Pd_6 on single-layer MoTe2, lowest-energy isomer identified, without surface reaction
functional: HSE06+D3(BJ)//r²SCAN+rVV10
remark: the same calculation in r2SCAN+rVV10 missed its lab check
−E_form per atom of the adsorbed cluster, relative to isolated adatoms (positive = stable): 0.11 eV
cohesive energy per atom of the adsorbed cluster, including its bonding to the surface, vs. free atoms (positive = bound): 2.75 eV

Ru(10-10) with a terrace O coverage of 1.1 nm⁻², etch step *RuO3 + *O → RuO4(g) (the Ru is an adatom, and takes O from the terrace), A = 0.92 nm² per surface cell
functional: transition-state theory on r²SCAN+rVV10
remark: not checked against measurements; a higher saddle may lie on the way; r2SCAN+rVV10's magnetism here may be an artefact; the products lie above the transition state; the saddle may be that of another motion
base-10 logarithm of the rate constant over the barrier, in s⁻¹, at 25 °C: 1.4
base-10 logarithm of the rate constant over the barrier, in s⁻¹, at 250 °C: 6.3
base-10 logarithm of the rate constant over the barrier, in s⁻¹, at 600 °C: 8.9